Simulation summary

At the r²SCAN+rVV10 level, the etch step (*Ge)2GeCl2 → the surface without it + GeCl2(g) (GeCl2 leaving; once the site has reacted with 1 HCl) on mono-Cl-terminated Ge(111), one Cl per top-layer Ge (1.25 nm² cell) (remark: includes the strain of a crowded layer) shows a zero-point energy correction to the barrier height of -0.05 eV and a ΔZPE for the step to the separated products of -0.08 eV.
According to PBEsol, wurtzite AlN with Sc on 33.3% of the cation sites ((0001) film at -1% biaxial strain, one quasi-random Al32Sc16N48 cell) (remark: not checked against measurements) has a lattice parameter a of 3.236 Å and a lattice constant c of 5.044 Å.
At the HSE06 level, B2 CuBe (r2SCAN structure) shows a ballistic-limit conductance per cross-sectional area, current crossing the (001) plane of 1.15 ×10¹⁵ S/m², a ballistic-limit conductance per cross-sectional area, current crossing the (110) plane of 1.16 ×10¹⁵ S/m² and a ballistic-limit conductance per cross-sectional area, current crossing the (111) plane of 1.23 ×10¹⁵ S/m².
At the RPBE on rescaled r²SCAN geometries level, a free-standing wire, 0.47 nm across and running along [100], of titanium disilicide in Fddd (with a the shortest axis and c the longest, 6 atoms per repeat, as Ti2Si4, 300 K, current along the wire) (remark: not checked against measurements; partly reconstructed from the ideal cut; another spin state competes; very sensitive to the Fermi level) shows a Sharvin conductance at a Fermi-level offset of -0.2 eV of 0.564 G₀, a Sharvin conductance at a Fermi-level offset of -0.1 eV of 0.858 G₀, a Sharvin conductance at a Fermi-level offset of +0.1 eV of 1.18 G₀ and a Sharvin conductance at a Fermi-level offset of +0.2 eV of 0.918 G₀.
At the r²SCAN-D4//ωB97X-D3(BJ) level, the reaction MoO2ClI(g) + e⁻ → MoO2Cl(g) + I⁻(g) (remark: not checked against measurements) shows a thermochemical threshold at 0 K of 0.02 eV.
At the LAK + Boltzmann transport with a constant mean free path level, ZrRe2 in P63/mmc (r2SCAN structure) (remark: the same calculation in r2SCAN missed its lab check) shows a weak-field ordinary Hall coefficient at 295 K with the magnetic field along the a axis of -0.758 ×10⁻¹⁰ m³/C, a normal Hall coefficient at 295 K in a weak magnetic field parallel to c (negative for n-type conduction) of 3.27 ×10⁻¹⁰ m³/C and a directional mean of the ordinary Hall coefficient for ωcτ ≪ 1 at 295 K (RH < 0 for electrons) of 0.586 ×10⁻¹⁰ m³/C.
At the ωB97M-V//ωB97X-D3(BJ) level, the gas-phase dissociation SnMe3(OSiMe3)⁻ → SnMe3⁻ + OSiMe3 (remark: not checked against measurements; the ion is at best metastable) shows a D(0 K) of 2.57 eV.
At the transition-state theory on r²SCAN+rVV10 level, the reaction [C4H9S]* + HfCp2Me2 → Me* + [C4H9S]Hf(C5H5)2Me (HfCp2Me2 = bis(cyclopentadienyl)dimethylhafnium) at a full inhibitor layer of butanethiol (bound by BuSH + OH* → C4H9S* + H2O; 3.3 per nm²) on a-HfO2 with a surface OH coverage of 6.7 per nm² (1.19 nm² cell, gas at 10 Pa) (remark: not checked against measurements; an unconfirmed saddle; one patch of a glass that a learned potential made; the separated products may be too high; with estimated vibrations) shows a log10(net TOF / s⁻¹) at 150 °C, without competing reactions of -10.3, a log10(net TOF / s⁻¹) at 250 °C, without competing reactions of -8.9 and a log10(net TOF / s⁻¹) at 350 °C, without competing reactions of -7.9.
At the r²SCAN on r²SCAN+rVV10 geometries level, the reaction P-O + NH3 → P-NH2 + H-O of one molecule with one P-O bond in P-doped silica glass (PSG, atomic P/Si = 1/8, Si32P4O74 supercell) (mean over 3 typical bonds) (remark: barely checked against measurements; the glass is a bond-switching model; probably about 0.2 eV too low, to judge by coupled cluster on molecules; at some sites a higher saddle may lie on the way; at some sites the H passes by way of another atom) shows a relative TS energy ΔETS (w.r.t. the gas-phase reactant and guest-free glass) of 1.72 eV.
At the HSE06 level, Lu3Pt4 in R-3 (r2SCAN structure) shows an average Fermi velocity of 5.89 ×10⁵ m/s.
At the r²SCAN+rVV10 level, Zr adatom on free-standing graphene with a F-passivated six-atom pore (one ring missing), one F on each of the 6 rim atoms (where it lands) (remark: the spin state depends on the k-mesh) shows a Hirshfeld spin moment of Zr of 1.28 μB and a net magnetic moment (spin) of 2 μB.
According to r²SCAN+rVV10, single Al atom on freestanding 1T-SnS2 monolayer with two S vacancies at nearest sites on opposite faces (where it lands) (remark: this method missed its lab check) has an absolute out-of-plane displacement from the sheet mid-plane of 1.40 Å.
According to LDA on r²SCAN+rVV10 geometries, a shorted thin-film capacitor of wurtzite-structured Al0.75Y0.25N(0001) with Si-terminated CoSi2(111) as top and bottom electrodes (8 cation planes thick, ordered alloy with zigzag chains of the rarer cation, fluorite-type CoSi2 strained to fit the film, abrupt single-domain model) (remark: not checked against measurements; an electrode reconstructed) has an out-of-plane electric field in the film (negative when opposite to the polarization) of 2.7 MV/cm.
According to PBE0-D3(BJ) on r²SCAN+rVV10 geometries, the reaction Si-N + H2S → Si-SH + H-N of one molecule with one Si-N bond in Si3N4 glass (at one 1.78 Å bond picked for a low transition state, with the attacked Si bonded to 4 N, and the leaving N to 3 Si at angles of 108° and 112° to the bond) (remark: a learned potential made the glass) has a calculated electronic gap of the cell at k = 0 before the gas molecule enters of 4.89 eV.
According to harmonic transition-state theory on optB88-vdW//rev-vdW-DF2, the conversion of H2O* + I* into HI* + OH* on the Si-terminated IrSi(011) slab (bulk cell with b < a < c) (remark: the same calculation in rev-vdW-DF2 missed its lab check on barriers; a lower minimum lies just before the saddle; probably too high; no saddle, and the path may rise further) has a lg(kf/s⁻¹) at 200 °C, site-normalised, unit coverages of 10.3, a lg(kf/s⁻¹) at 300 °C, site-normalised, unit coverages of 10.9 and a lg(kf/s⁻¹) at 400 °C, site-normalised, unit coverages of 11.4.
At the DLPNO-CCSD(T)/CBS//B3LYP-D4 plus ωB97M-V/SMD solvation with no outer waters and a literature proton hydration energy level, the aqueous equilibrium C6H9NO6 ⇌ C6H8NO6⁻ + H⁺ (ligand, in any protonation state: nitrilotriacetate) (remark: the same calculation in ωB97M-V/SMD missed its lab check; the method's mean absolute error on like measurements is 3.2 log units) shows a pKa value at 25 °C of 3.3.
According to HSE06 (relaxed in HSE06), the F_O defect in amorphous In2O3 (remark: a learned potential made the glass; not checked against measurements; some sites trap no further electrons; some of its traps are shallow in r2SCAN, and may ionise in a larger cell) has a transition energy E(+1/-1), standard deviation over sites of 0.43 eV.
At the HSE06 + one-dimensional multiphonon theory level, the point defect Mn(Ga) in wurtzite gallium(III) nitride in P63mc (net spin 4 μB at charge 0 and 5 μB at charge -1) (remark: such values missed their lab check badly, and real capture can be far faster) shows an electron capture cross section by direct multiphonon emission at 300 K for the defect in charge state 0 of 9.6e-20 cm², an electron capture cross section by direct multiphonon emission at 150 K for the defect in charge state 0 of 8e-20 cm², an electron capture cross section by direct multiphonon emission at 450 K for the defect in charge state 0 of 1.6e-19 cm², an electron capture coefficient Cn at 300 K by direct multiphonon capture, initial charge state 0 of 2.5e-12 cm³/s and a local Arrhenius activation energy of the electron-capture cross-section σn at about 300 K, trap charge 0 before capture of 0.02 eV.
At the scalar-relativistic r²SCAN level, an isolated pair of neutral S and Sn atoms (lowest electronic state found, head-on collision, by centre-of-mass energy) (remark: not checked against measurements) shows a turning-point distance for a collision energy of 1 eV of 1.708 Å, a turning-point distance for a collision energy of 3 eV of 1.657 Å, a turning-point distance for a collision energy of 10 eV of 1.531 Å, a turning-point distance for a collision energy of 30 eV of 1.334 Å, a turning-point distance for a collision energy of 100 eV of 1.052 Å and a turning-point distance for a collision energy of 300 eV of 0.808 Å.
At the r²SCAN + defect scattering theory level, ZrSi in Cmcm (remark: not checked against measurements; may not be converged with the cell's size) shows a residual resistivity per at.% excess Zr in the dilute limit, with Si vacancies as the compensating defect of 73.2 uOhm cm.
At the harmonic transition-state theory on RPBE//rev-vdW-DF2 level, the decomposition of surface-bound CH3C(C)CH3 to surface-bound CH3C(C)CH2 and hydrogen adatom on W(110) shows a 200 °C forward rate constant, log10(k/s⁻¹) of 7.1, a 300 °C forward rate constant, log10(k/s⁻¹) of 8.0, a 400 °C forward rate constant, log10(k/s⁻¹) of 8.7 and a lg(k_rev/s⁻¹) at 300 °C, site-normalised, unit coverages of 3.1.
According to HSE06 on r²SCAN geometries, a Ga atom (neighbours O at 1.82, 1.84, 1.85 and 1.92 Å; nearest metal In at 3.03 Å; 2.58 Å from the defect) at interstitial H (charge 0; as H on metal; nearest metals Zn at 1.8 Å, Ga at 2.5 Å, Ga at 2.6 Å, Ga at 2.8 Å and Zn at 2.9 Å) in InGaZnO4 in the amorphous phase (remark: a learned potential made the glass; the structure isn't a minimum in HSE06; this form is never the stable one in HSE06) has a s-like net spin within the atom's PAW radius of -0.002 electrons, an on-site p spin magnetisation within the PAW radius of -0.004 electrons and a d-projected spin population within the atomic PAW sphere of 0.000 electrons.
At the TASK level, oxygen vacancy with incorporated nitrogen near the interface of amorphous SiO2 on amorphous InGaZnO4, model 2 (0.5 Å into the amorphous SiO2 from interface 2) (remark: one site in one model; the same calculation in HSE06 missed its lab check) shows a (+2/0) charge transition level above the VBM of amorphous InGaZnO4 of 0.68 eV.
According to HSE06, the point defect N(B) in zinc-blende boron nitride (in its lowest form at each charge) (remark: not checked against measurements) has a (+/0) donor level above the valence band of 2.82 eV, a ∂(ε(+1/0) − E_VBM)/∂P of 3 meV/GPa and a pressure coefficient of the energy separation from the (+1/0) level up to the CBM of 1 meV/GPa.